Simulation summary

Task: estimate the ωB97M-V/SMD//B3LYP-D4 with no outer waters result for aqueous-phase [Zn(C2H7NO)(H2O)4]2+ (octahedral, singlet, ligand bound by 1 alcohol OH and 1 amine N, protonated at coordinated alcohol O; ligand, in any protonation state: ethanolamine).
Answer: IAO-derived charge on the zinc atom 1.55 e, intrinsic atomic orbital charge on the ethanolamine ligand 0.18 e, average net charge per water ligand from IAO population analysis 0.07 e and highest IAO charge on any H atom 0.436 e

Task: estimate the ωB97M-V/SMD//B3LYP-D4 with no outer waters result for the aqueous [Zn(C4H5NO4)(H2O)3] complex (octahedral, singlet, ligand bound by 1 amine N and 2 carboxyl O; ligand, in any protonation state: L-aspartate).
Answer: IAO-derived charge on the zinc atom 1.55 e, intrinsic atomic orbital charge on the L-aspartate ligand -1.74 e, average net charge per water ligand from IAO population analysis 0.06 e and highest IAO charge on any H atom 0.431 e

Q: What does ωB97M-V/SMD//B3LYP-D4 with no outer waters give for aqueous [Zn(C5H7O2)(OH)(H2O)3] (octahedral, singlet, ligand bound by 2 carbonyl O; ligand, in any protonation state: acetylacetonate)?
A: The IAO-derived charge on the zinc atom is 1.54 e, the intrinsic atomic orbital charge on the acetylacetonate ligand is -0.82 e, the average net charge per water ligand from IAO population analysis is 0.04 e, the net charge of the coordinated OH group in the intrinsic atomic orbital basis is -0.85 e and the highest IAO charge on any H atom is 0.424 e.

Q: What does ωB97M-V/SMD//B3LYP-D4 with no outer waters give for [Zn(SO4)2(H2O)4]²⁻(aq) (octahedral, singlet, ligand bound by 2 sulfuryl O; ligand, in any protonation state: sulfate)?
A: The IAO-derived charge on the zinc atom is 1.55 e, the average net charge per SO4 ligand from IAO population analysis is -1.73 e, the average net charge per water ligand from IAO population analysis is -0.02 e and the highest IAO charge on any H atom is 0.421 e.